DFT results

a single Fe adatom on Cu(111) by transition-state theory on PBEsol with r²SCAN+rVV10's prefactor (remark: the same calculation in r2SCAN+rVV10 missed its lab check on barriers; only a scale, as the barrier is under 3 kT) -> single-path hopping rate in the most favourable direction at 25 °C 3.5e+11 s⁻¹, single-path hopping rate in the most favourable direction at 100 °C 5e+11 s⁻¹, single-path hopping rate in the most favourable direction at 250 °C 7.6e+11 s⁻¹, single-path hopping rate in the most favourable direction at 400 °C 9.6e+11 s⁻¹